Simulation summary

[r²SCAN] Mo₂NbTe₈Ti [Pmm2, orthorhombic]: density of states within about 0.4 eV of the Fermi level = 0.581 states/eV per atom
[PET-OMat-S (machine-learned potential)] Hf₂PTe₂, freestanding sheet: energy of formation = -1.06 eV per atom
[DFT-LDA] W2MoReS8 [P-6m2]: density of states within about 0.4 eV of the Fermi level = 0.304 states/eV per atom
[GGA-PBE] FeRbTe₂ [C2/c, monoclinic], (100)-plane biaxial strain: -0.75%: volume = 36.1 Å³ per atom
[GGA-PBEsol] Mo₄Si₁₀V [I4/mmm, tetragonal], under 7.5 GPa: change in volume = -3.250 %
[DFT-LDA] MoTe₈TiZr₂ [P2/m, monoclinic] (remark: doubtful: it includes the strain energy of another functional's geometry): energy of formation = -0.62 eV per atom
[GGA-PBEsol] Cu3Au3InSn [Pmm2]: volume = 17.2 Å³ per atom
[GGA-PBE] CoTe [P63/mmc], +1.5% biaxial strain in the (0001) plane: density of states at the Fermi level = 0.887 states/eV per atom, energy relative to the unstrained cell = 5.178 meV/atom, mean in-plane stress, positive in tension = 3.058 GPa